DFT results

## V6GaPd in #200
v2-sregTM results
density of states within about 0.4 eV of the Fermi energy: 1.339 states/eV per atom

## Mg3Zn8Ga in #8, V_Zn× defect (site 4 of 6), 36-atom host supercell
GGA-PBEsol results
density of states within about 0.4 eV of the Fermi energy: 0.298 states/eV per atom

## Ti2V3C4 in #12, Sn_V defect (6-fold site), 1 out of 9
HSE06 results
density of states within about 0.4 eV of the Fermi energy: 0.327 states/eV per atom

## LaPt2ZnSi in #129, Al_Zn defect, 12.5% Al substitution
r²SCAN results
density of states within about 0.4 eV of the Fermi energy: 0.650 states/eV per atom

## L12 Ni3Fe in Pm-3m, Bi substituting for Ni, 1 in 24
AM05 results
density of states within about 0.4 eV of the Fermi energy: 0.986 states/eV per atom
DOS spin polarization near E_F: -62.34 %
max. atomic spin moment m_s: 2.868 μ_B

## Cu2SnTe3 in #8, Si_Sn defect, 1 out of 5
LDA results
density of states within about 0.4 eV of the Fermi energy: 0.195 states/eV per atom

## VFe2S4 in #8
TM results
remark: doubtful: a missing or small moment may come from starting with too little spin, or none
density of states within about 0.4 eV of the Fermi energy: 0.602 states/eV per atom

## Hf2InTe4 in #10
BEEF-vdW results
density of states within about 0.4 eV of the Fermi energy: 0.451 states/eV per atom

## PdTeI in #131, Cu_Pd defect, 1 out of 8
r²SCAN results
density of states within about 0.4 eV of the Fermi energy: 0.439 states/eV per atom

## CaZn2Ga3 in #191, In_Zn defect, 1 out of 12
HISS results
density of states within about 0.4 eV of the Fermi energy: 0.290 states/eV per atom

## Mo2C in P-31m, Au substituting for Mo, 1 in 18
r²SCAN+D3(BJ)-ATM results
density of states within about 0.4 eV of the Fermi energy: 0.568 states/eV per atom

## MAX-phase V2GaC, Sc_Ga defect, 1 out of 8
HSE06 results
density of states within about 0.4 eV of the Fermi energy: 0.432 states/eV per atom

## Mg5IrPd4 in #123
GGA-PBEsol results
density of states within about 0.4 eV of the Fermi energy: 0.324 states/eV per atom

## SrRh2B2N in #139, K_Sr defect, 1 out of 5
r²SCAN+D3(BJ)-ATM results
density of states within about 0.4 eV of the Fermi energy: 0.290 states/eV per atom

## Y3Sc3RuBi2 in P31m, Cd substituting for Bi, 1 in 6
HSE06 results
remark: doubtful: the average over energy may be far from the value at the Fermi level itself, and can even change the other way
density of states within about 0.4 eV of the Fermi energy: 0.581 states/eV per atom

## IrInO4 in P21/c
GGA-PBEsol results
density of states within about 0.4 eV of the Fermi energy: 0.527 states/eV per atom